Computed values

Task: estimate the r2SCAN result for Sr4NiZn3 (Pm) (wavelength: 555, thickness: 200).
Answer: b* 4, metric chroma (C*) 4, α_sol (flat surface) 34 %, daylight transmittance at a film thickness of 200 nm 0.00 %, photon-energy span of the hyperbolic band 0.00 eV and difference in %R between polarizations (λ = 555 nm) 24 points